Computed values

| crystal | system | theory | remark | C_Q (e²qQ/h) of ¹⁷O [MHz] |
|---|---|---|---|---|
| InGaZnO₄ in the amorphous state | O atom (bonded to 2 In and 1 Ga; 3.82 Å from the defect) at an O vacancy holding one H (charge +1; as H on metal; the missing O was bonded to 3 In; nearest metals In at 2.0 Å, In at 2.1 Å, In at 2.3 Å, Zn at 3.1 Å and In at 3.1 Å) | HSE06 on r2SCAN geometries | such values missed their lab check; a learned potential made the glass | 5.48 |